Computed values

BLYP run on Fe2VSn [Fm-3m] (remark: in its own antiferromagnetic order) finished: total magnetic moment per atom = 0.00 μB per atom
optB86b-vdW run on hcp Y [P63/mmc] finished: total magnetic moment per atom = 0.00 μB per atom
BLYP run on BaY2CuO5 [Pnma] (remark: in its own antiferromagnetic order) finished: total magnetic moment per atom = 0.00 μB per atom
revPBE+D3 run on tetragonal triuranium silicide finished: total magnetic moment per atom = 0.00 μB per atom
PBE0 run on W5Si3-type pentavanadium trisilicide finished: total magnetic moment per atom = 0.00 μB per atom
rev-vdW-DF2 run on BaV6O11 [P63/mmc, no. 194] finished: total magnetic moment per atom = 0.07 μB per atom
revTPSS run on La5Ge3 [P63/mcm, no. 193] finished: total magnetic moment per atom = 0.00 μB per atom
vdW-DF-cx run on cubic Laves phase cerium dialuminide finished: total magnetic moment per atom = 0.30 μB per atom
RPBE run on D03 Fe3Ga finished: total magnetic moment per atom = 1.66 μB per atom
B3LYP run on lacunar spinel GaV4S8 [F-43m, no. 216] finished: total magnetic moment per atom = 0.54 μB per atom; vs measured: saturation moment per atom = 0.062 μB
DFT (LDA) run on orthorhombic lanthanum ferrite [Pnma, no. 62] finished: total magnetic moment per atom = 0.52 μB per atom; vs measured: saturation moment per atom = 0.0088 μB (orthorhombic perovskite, single crystal, in a saturating field, weak ferromagnetic moment of canted antiferromagnet)
PBE0 run on cubic rubidium manganese fluoride (remark: in its own antiferromagnetic order) finished: total magnetic moment per atom = 0.00 μB per atom